Calculations on a two-dimensional crystal of 3R-MoS2 (3-layer slab) with PBE+D3(BJ) yield a hole effective mass (harmonic mean over directions) of 0.761 m_e. With DFT-PBE, we obtain for monoclinic ordered LuTa0.5Nb0.5O4 (P2) a hole effective mass (harmonic mean over directions) of 1.986 m_e, a shear modulus (VRH average) of 42.99 GPa, a Young's modulus E in the Hill approximation of 112.0 GPa, a Γ-point frequency of the computational cell's topmost phonon branch of 786.4 1/cm, a Poisson's ratio from the Hill-averaged bulk and shear moduli of 0.302 and a longitudinal wave speed cL in a polycrystal of 4.288 km/s.